Calculated properties

rVV10 predicts that a 2D sheet of γ-palladium(II) chloride (2-layer-thick film) has an average nearest-neighbor distance ⟨d_NN⟩ of 2.351 Å, a vertical distance between the top and bottom atoms of 8.020 Å and an average spacing between neighboring layers of 5.262 Å.

HSE06+D3(BJ) gives neutral antisite Mo on the W sublattice (next to 6 Se) in ordered W0.75Mo0.25S0.25Se1.75 in Cm (24-atom cell, chemical potentials of the pure elements) (remark: doubtful: it includes the strain energy of another functional's geometry) a formation enthalpy of -0.38 eV.

PBEsol gives the (110) surface of Hf4Zr3Ti in Pmn21 (10.6 Å film) a D(E) averaged from about 0.2 eV below to about 0.2 eV above E_F of 1.358 states/eV per atom.

PBEsol+DMFT gives intermetallic Ta3V(110) in Fm-3m (9.1 Å thin film) a maximum long-time d-shell magnetic moment in the paramagnetic phase of 0.741 Bohr magnetons, a max. instantaneous d moment of 2.061 Bohr magnetons and a quasiparticle mass enhancement of 1.205.

PBEsol predicts that intermetallic Co2Ni7(11-20) in P-31m (4.2 Å thin film) has a specific surface energy of 2.72 J/m².

LDA predicts that In incorporated on the Mn sublattice (next to 3 Br and 3 Cl) in ordered MnClBr0.5I0.5 in Cm (1 out of 8) (remark: doubtful: the moment doesn't fit the electron count, so bands are partly filled on this k-mesh) has a calculated largest eigenvalue gap in the neighborhood of the Fermi level of 0.255 eV and a calculated ε(lowest unoccupied) − ε(highest occupied) of 0.000 eV.

HSE06 gives a neutral native O interstitial in zinc indium titanium oxide ZnIn2TiO6 in R3 (40-atom cell, chemical potentials of the pure elements) a formation enthalpy of 1.71 eV.

HSE06 gives a (110) slab of intermetallic WIr2Al (approx. thickness 10 Å, Cu instead of the outermost Al) a calculated E_g of 0.00 eV.

PBEsol gives the (010) surface of ScAgSnS3 in Cmcm (6.8 Å film) a CBM depth below vacuum of 3.67 eV.

PBEsol gives a neutral La vacancy (site 1 of 2) in intermetallic LaZnAl in Imm2 (simulation box of 24 atoms) (remark: doubtful: the average over energy may be far from the value at the Fermi level itself, and can even change the other way) a D(E) averaged from about 0.4 eV below to about 0.4 eV above E_F of 0.586 states/eV per atom.

r2SCAN+rVV10 gives a neutral Ba vacancy in Ba3Cr2S6 in R-3c (44-atom cell, from the pure elements) (remark: not the ground state; doubtful: it includes the strain energy of another functional's geometry) a formation enthalpy of 6.60 eV.

HSE06 predicts that a neutral Si interstitial in Si13C in Imm2 (28-atom cell, C-rich) (remark: doubtful: it includes the strain energy of another functional's geometry) has a formation enthalpy of 1.92 eV.

PBEsol predicts that the titanium vanadium sulfide TiVS3 in P2_1/m has a Debye temperature from elastic wave velocities of 507.4 K.

PBEsol+DMFT gives a neutral Cl vacancy in cesium indium vanadium chloride CsInVCl6 in P312 (simulation box of 27 atoms) (remark: not the ground state) a maximum long-time d-shell magnetic moment in the paramagnetic phase of 2.943 Bohr magnetons and a max. instantaneous d moment of 3.044 Bohr magnetons.

r2SCAN gives Mn incorporated on the Ti sublattice in intermetallic Ti2TaSn in P4_2/mmc (1 out of 16) a cell length a of 5.235 Å, a c lattice constant of 5.289 Å and a ⟨d⟩ from the doped site to its 14 NNs of 3.064 Å.

PBEsol gives a neutral Cr vacancy (next to 8 V) in V3Cr5 in P4/mmm (32-atom cell) a D(E) averaged from about 0.4 eV below to about 0.4 eV above E_F of 0.786 states/eV per atom.

OFR2 gives neutral C at an interstitial site in magnesium indium selenide MgIn5Se8 in I-4m2 (simulation box of 28 atoms) a D(E) averaged from about 0.4 eV below to about 0.4 eV above E_F of 0.113 states/eV per atom.

PBEsol gives a neutral Na vacancy (site 2 of 2) in sodium manganese tin selenide Na2MnSnSe4 in I-4 (simulation box of 32 atoms) (remark: doubtful) a total spin moment per cell of 0.130 Bohr magnetons and a highest spin magnetic moment among all atomic sites of 3.968 Bohr magnetons.

rev-vdW-DF2 predicts that Y substituting for Ca in BaCaS2 in P63/mmc (1 in 8) (remark: doubtful: it includes the strain energy of another functional's geometry) has an energy of substitution of 0.16 eV.

HSE06 gives Lu incorporated on the Sc sublattice in scandium copper silicide ScCu6Si2 in P4/mmm (1 out of 4) a D(E) averaged from about 0.4 eV below to about 0.4 eV above E_F of 0.269 states/eV per atom.

PBEsol gives intermetallic Ni3CuAl3(11-20) in R3m (6.7 Å thin film) an average nearest-neighbor distance ⟨d_NN⟩ of 2.395 Å, a z_max − z_min of the slab's atomic positions of 5.809 Å and a minimum atomic pair distance r_min of 2.282 Å.

HSE06 predicts that intermetallic Sc4Pd5Ag(110) in P4/mmm (4.7 Å thin film) has a vacuum work function of 3.63 eV.

r2SCAN gives intermetallic MgCo5Ga4(110) in P4/mmm (4.1 Å thin film) a D(E) averaged from about 0.2 eV below to about 0.2 eV above E_F of 0.431 states/eV per atom, an electron spin polarization in an energy window around E_F of -7.60 % and a highest spin magnetic moment among all atomic sites of 1.727 Bohr magnetons.

PET-OMat-S (machine-learned potential) predicts that the iron nickel platinum boride Fe6NiPtB8 in C2 has a G_Hill of 119.2 GPa, a VRH Young's modulus of 308.1 GPa, a highest zone-center phonon frequency of the computed cell of 732.8 cm⁻¹, a mixing energy relative to Fe3NiB4 and Fe3PtB4 in the Imm2 structure of 5.660 meV/atom, a VRH Poisson's ratio of 0.292 and a longitudinal sound velocity v_l (polycrystalline) of 6.965 km/s.

PET-OMat-S (machine-learned potential) gives the (100) face of hafnium tungsten silicide Hf2WSi2 in P4/mbm (16.5 Å thin film) a specific surface energy of 2.46 J/m².

HSE12 gives Ga2Al2NP3(11-20) in P3m1 (9.2 Å thin film) a CBM depth below vacuum of 3.37 eV.

r2SCAN gives intermetallic Co4Ni5Cu in Cm a net magnetization of 1.10 μB per atom.

PET-OMat-S (machine-learned potential) predicts that InGa4P3NSb in Cm has a G_Hill of 39.24 GPa, a VRH Young's modulus of 99.18 GPa, a highest zone-center phonon frequency of the computed cell of 515.5 cm⁻¹, a VRH Poisson's ratio of 0.264, a Vickers hardness predicted by an empirical model of 5.925 GPa and a longitudinal sound velocity v_l (polycrystalline) of 4.994 km/s.

LDA predicts that a neutral Au vacancy (site 4 of 7) in gold copper germanide Au14CuGe in Amm2 (simulation box of 32 atoms) has a D(E) averaged from about 0.4 eV below to about 0.4 eV above E_F of 0.334 states/eV per atom.

HSE06 gives vanadium incorporated on the Fe sublattice in strontium iron gallium oxide Sr3Fe2GaO9 in P-3m1 (1 out of 6) (remark: doubtful: it includes the strain energy of another functional's geometry) an energy of substitution of -5.49 eV.

PBEsol+DMFT predicts that TiV5Pt2 in P-4m2 has a maximum long-time d-shell magnetic moment in the paramagnetic phase of 0.343 Bohr magnetons, a max. instantaneous d moment of 1.938 Bohr magnetons and a quasiparticle mass enhancement of 1.328.

LDA predicts that a neutral Fe vacancy in intermetallic MgFeIr2 in Fm-3m (32-atom cell, chemical potentials of the pure elements) (remark: doubtful: it includes the strain energy of another functional's geometry) has a formation enthalpy of 3.53 eV.